Computed values

According to r2SCAN, the (120) BeB2N2 surface (#58) (remark: perhaps lowered by a distortion) has a surface energy per unit area of 0.46 J m⁻².
At the r2SCAN level, Ga2O (gallium suboxide) (#7) shows a D_calc of 5.45 g/cm^3, an E_hull (compound itself excluded from the hull) of 53 meV/atom, an E_coh per atom of 3.97 eV/atom and an electronic density of states at the Fermi level N(E_F) of 0.12 per eV per atom. Experimentally, Ga2O (phase not stated) has a density of 4.77 g/cm³.
According to r²SCAN+rVV10, Zn3Sn3P4 (#119) has a D_calc of 4.84 g/cm^3, an E_hull (compound itself excluded from the hull) of 60 meV/atom, an E_coh per atom of 3.13 eV/atom and an electronic density of states at the Fermi level N(E_F) of 0.09 per eV per atom.
According to r2SCAN, V2CoH6 (Immm) has a bulk modulus K of 121 GPa.
At the PBEsol level, Ti2WMn2C2 (#139) shows a formation energy from the elements of -0.49 eV/atom.
According to r2SCAN, Mn2Co12P7 (#148) (remark: the magnetic order is undecided) has a net magnetization of 0.00 Bohr magnetons per atom.
According to r2SCAN, KNiCoSe2 (#21) has a D_calc of 5.02 g/cm^3, an E_hull (compound itself excluded from the hull) of 37 meV/atom and an electronic density of states at the Fermi level N(E_F) of 0.12 per eV per atom.
According to r²SCAN+U, MnInO2(BO3) (#52) has a net magnetization of 0.38 Bohr magnetons per atom.